Simulation summary

Formula, Case, Theory, Remark, O 1s core-level binding energy shift relative to the O average in the defect-free film [eV]
a-InGaZnO₄ at a low density of 5.53 g/cm³, "O atom (neighbours Zn at 1.95 Å (which has 4 O), Zn at 2.11 Å (4 O), In at 2.11 Å (6 O), In at 2.13 Å (5 O); 2.34 Å from the defect) at interstitial H (charge -1; as H on metal; nearest metals Zn at 1.6 Å, Zn at 1.7 Å, Zn at 2.9 Å, Zn at 3.1 Å and In at 3.3 Å)", LAK ΔSCF on r²SCAN geometries, "not checked against measurements; a learned potential made the glass; usually not the lowest form at this charge; without the cell's charged background, about 0.2 eV higher per unit of positive charge", -0.33